First-principles data

LAK on r2SCAN geometries gives an In atom (bonded to 5 O at 2.00 to 2.65 Å) in low-density amorphous InGaZnO4 (5.24 g/cm³) (defect-free, melt-quenched sample 8) (remark: such values missed their lab check, which had only other elements; a learned potential made the glass) an indium-115 quadrupolar coupling C_Q of -338 MHz.
rev-vdW-DF2 gives the band of the Si-Ge stretch of GeH3 bonded to Si (mixed with the motion of the slab's own bonds; one mode per cell) at the reacting site after the step GeH4(g) → GeH3* + H* (at two neighbouring top atoms (bare Si and bare Si)) on Si(111) slab with H atoms on the remaining surface sites (1.2 nm² surface cell) (remark: the product may have lower forms) a mean internuclear distance r of the bonds taking part in the stretch of 2.394 Å.
r2SCAN predicts that the H_i–V_N center in β-Si3N4 (charge -2, Cs symmetry, local vibrational mode: the only one, mainly a stretch of Si-H) has a harmonic frequency shift on replacing the defect's hydrogen with deuterium of -532.5 cm^-1, a harmonic H/D frequency ratio with the defect's H replaced by D of 1.394 and a Δω_harm (²⁸Si→³⁰Si, one Si at 1.54 Å from defect H) of -1.5 cm^-1.
optB88-vdW on rev-vdW-DF2 geometries predicts that an ordered monolayer of the thiol C2H6S (R-SH → RS* + H*, R = ethyl, H* on a surface anion) on unmodified HfO2(-111) in the monoclinic phase (coverage 2.29 molecules nm⁻², 1 per surface cell) (remark: not checked against measurements) has a per-molecule reaction energy ΔE_r (from the uncoated surface and gaseous reactant, ΔE_r < 0 favorable) of -1.69 eV.
r2SCAN-D4//ωB97X-D3(BJ) gives the dissociation of Si3Cl8 into SiCl3SiClSiCl3 and Cl in the gas phase (parent molecule: octachlorotrisilane) (remark: not checked against measurements) an energy required to break the bond at T = 0 K of 4.37 eV.
r2SCAN predicts that a complex of added hydrogen and a trivalent carbon center (back-bonded to three Si) near the interface in structural model 2 of SiO2-covered polar-face 4H-SiC (interface 2 (SiO2 on the carbon face, (000-1), of 4H-SiC), 0.9 Å into the 4H-SiC) (remark: one site in one model; a lower structure may be missing; the same calculation in HSE06 missed its lab check) has a passivation reaction energy referenced to H2 molecules, with the Fermi level at midgap of 4H-SiC (negative = exothermic) of -2.06 eV.
r2SCAN+rVV10 gives AlCl3 on W(110) with one threefold-hollow O per two surface W atoms in a (2×1) arrangement (molecular adsorbate, areal density 0.88 nm⁻²) (remark: at best metastable, as a reacted form is lower in r2SCAN+rVV10) a Q_Bader(adsorbate), net of 0.15 e and a work function shift upon adsorption of 0.40 eV.
r2SCAN+rVV10 predicts that amorphous ZrO2 (remark: a learned potential made the glass) has a mass density of 5.51 g cm⁻³.